Simulation summary

Formula & Symmetry & System & Theory & Result \\
\hline
kesterite Cu2ZnSiTe4 & - & temperature: 600, doping: 20 & r2SCAN & transport effective mass of electrons for n = 10²⁰ cm⁻³ at 600 K 0.39 m₀; (S²σ)_max for electron doping along the highest-PF axis (CRTA, τ = 10 fs, T = 600 K) 23.1 μW/(cm K²); inertial (conductivity) effective mass at 600 K with 10²⁰ holes/cm³ 0.50 m₀; p-type Fermi surface complexity factor Nv*K* at 10²⁰ cm⁻³ and 600 K 5.2; p-type PF_max (best axis, 600 K, τ = 10 fs) 43.9 μW/(cm K²) \\
Cu2SiSe3 & Imm2 & temperature: 600, doping: 20 & r2SCAN & transport effective mass of electrons for n = 10²⁰ cm⁻³ at 600 K 0.38 m₀; n-type Fermi surface complexity factor Nv*K* at 10²⁰ cm⁻³ and 600 K 3.3; inertial (conductivity) effective mass at 600 K with 10²⁰ holes/cm³ 0.66 m₀; p-type Fermi surface complexity factor Nv*K* at 10²⁰ cm⁻³ and 600 K 2.1; two-signed Seebeck coefficient at 600 K 11 μV/K \\
CsAuTe & Pmma & temperature: 600, doping: 20 & r2SCAN & transport effective mass of electrons for n = 10²⁰ cm⁻³ at 600 K 0.38 m₀; n-type Fermi surface complexity factor Nv*K* at 10²⁰ cm⁻³ and 600 K 1.2; (S²σ)_max for electron doping along the highest-PF axis (CRTA, τ = 10 fs, T = 600 K) 17.8 μW/(cm K²); inertial (conductivity) effective mass at 600 K with 10²⁰ holes/cm³ 1.08 m₀; p-type Fermi surface complexity factor Nv*K* at 10²⁰ cm⁻³ and 600 K 1.0; p-type PF_max (best axis, 600 K, τ = 10 fs) 25.4 μW/(cm K²) \\
LuCuTe2 & P3m1 & temperature: 600, doping: 20 & r²SCAN with spin-orbit coupling & transport effective mass of electrons for n = 10²⁰ cm⁻³ at 600 K 0.54 m₀; power factor S²σ at optimal electron doping at 600 K for a relaxation time of 10 fs 76.4 μW/(cm K²); (S²σ)_max for electron doping along the highest-PF axis (CRTA, τ = 10 fs, T = 600 K) 113.6 μW/(cm K²); inertial (conductivity) effective mass at 600 K with 10²⁰ holes/cm³ 0.40 m₀; p-type PF_max (600 K, τ = 10 fs) 13.1 μW/(cm K²); p-type PF_max (best axis, 600 K, τ = 10 fs) 13.3 μW/(cm K²) \\
AlSnTe & R-3m & temperature: 600, doping: 20 & r2SCAN & transport effective mass of electrons for n = 10²⁰ cm⁻³ at 600 K 0.33 m₀; n-type Fermi surface complexity factor Nv*K* at 10²⁰ cm⁻³ and 600 K 6.1; (S²σ)_max for electron doping along the highest-PF axis (CRTA, τ = 10 fs, T = 600 K) 49.3 μW/(cm K²); inertial (conductivity) effective mass at 600 K with 10²⁰ holes/cm³ 0.39 m₀; p-type Fermi surface complexity factor Nv*K* at 10²⁰ cm⁻³ and 600 K 0.6 \\
RbPbSb & Imm2 & temperature: 600, doping: 20 & r2SCAN & transport effective mass of electrons for n = 10²⁰ cm⁻³ at 600 K 0.48 m₀; n-type Fermi surface complexity factor Nv*K* at 10²⁰ cm⁻³ and 600 K 10.9; (S²σ)_max for electron doping along the highest-PF axis (CRTA, τ = 10 fs, T = 600 K) 154.3 μW/(cm K²); inertial (conductivity) effective mass at 600 K with 10²⁰ holes/cm³ 0.25 m₀; p-type Fermi surface complexity factor Nv*K* at 10²⁰ cm⁻³ and 600 K 8.8; p-type PF_max (best axis, 600 K, τ = 10 fs) 153.1 μW/(cm K²) \\
Y2CF2 & R-3m & temperature: 600, doping: 20 & r2SCAN & transport effective mass of electrons for n = 10²⁰ cm⁻³ at 600 K 0.61 m₀; n-type Fermi surface complexity factor Nv*K* at 10²⁰ cm⁻³ and 600 K 4.6; (S²σ)_max for electron doping along the highest-PF axis (CRTA, τ = 10 fs, T = 600 K) 63.8 μW/(cm K²); inertial (conductivity) effective mass at 600 K with 10²⁰ holes/cm³ 2.97 m₀; p-type Fermi surface complexity factor Nv*K* at 10²⁰ cm⁻³ and 600 K 3.6; p-type PF_max (best axis, 600 K, τ = 10 fs) 87.6 μW/(cm K²) \\
zinc monouranate & R-3m & temperature: 600, doping: 20 & r2SCAN & transport effective mass of electrons for n = 10²⁰ cm⁻³ at 600 K 12.22 m₀; n-type Fermi surface complexity factor Nv*K* at 10²⁰ cm⁻³ and 600 K 0.8; (S²σ)_max for electron doping along the highest-PF axis (CRTA, τ = 10 fs, T = 600 K) 28.1 μW/(cm K²); inertial (conductivity) effective mass at 600 K with 10²⁰ holes/cm³ 7.99 m₀; p-type Fermi surface complexity factor Nv*K* at 10²⁰ cm⁻³ and 600 K 1.5; p-type PF_max (best axis, 600 K, τ = 10 fs) 32.2 μW/(cm K²) \\